Computed values

r2SCAN+D3(BJ) gives C6H8I4Hg2N2 (P-1) a volume per atom of 17.7 Å³ per atom.
LDA predicts that VZr₂Pt₂S₁₀ (P-3m1) has a density of states within about 0.4 eV of the Fermi energy of 0.264 states/eV per atom, a spin polarization near the Fermi level of 55.53 % and a highest spin moment of any atom of 1.214 Bohr magnetons.
PBEsol gives InNi₅ (P-62m) a volume per atom of 11.8 Å³ per atom.
HSE06 gives AcInOTe₂ (P4/nmm) a volume per atom of 28.1 Å³ per atom.
PBEsol gives Li₂RhGa (F-43m) a density of states within about 0.2 eV of the Fermi energy of 0.330 states/eV per atom and a ⟨v_F⟩ of 7.779 10⁵ m/s.
r2SCAN gives Ag2HgSnSe3Te (Cm) a lowest zone-center optical phonon frequency (negative if imaginary) of 16.63 cm⁻¹.
r2SCAN gives Rb2TaNbO6 (Imm2) (on the lattice of K2TaNbO6) (remark: doubtful) a harmonic average of the effective mass of holes over crystal directions of 1.429 m₀.
PBEsol predicts that Cs₂AlGaC₄O₁₂ (P-1) has an absorption edge at α = 10 μm⁻¹ of 5.186 eV, a spectral reflectance at 589 nm of 7.655 %, a n at 589 nm of 1.765, an extinction coefficient at 589 nm of 0.000, a n at 193 nm of 2.140 and an extinction coefficient at 193 nm of 0.549.
PBEsol predicts that Ti3CrGe4 (R-3m) has a crystal density of 6.406 g/cm³, an average nearest-neighbor distance ⟨d_NN⟩ of 2.550 Å, a lattice parameter a of 3.961 Å, a c-axis length of 27.82 Å and a mean distance between the germanium site and the 6 closest atoms of 2.566 Å.
r2SCAN predicts that Fe₂Pt₃Co₇ (C2/m) has a density of states within about 0.4 eV of the Fermi energy of 0.715 states/eV per atom, a spin polarization near the Fermi level of -64.92 %, a G_H of 72.65 GPa, a modulus of elasticity (Hill average) of 195.2 GPa, a highest spin moment of any atom of 3.192 Bohr magnetons and a VRH Poisson's ratio of 0.344.
vdW-DF-C09 predicts that HfMoVS₆ (P312) has a volume per atom of 18.0 Å³ per atom.
HSE06 predicts that Mg₂AuInS₄ (I-42m) has a calculated energy band gap of 2.20 eV.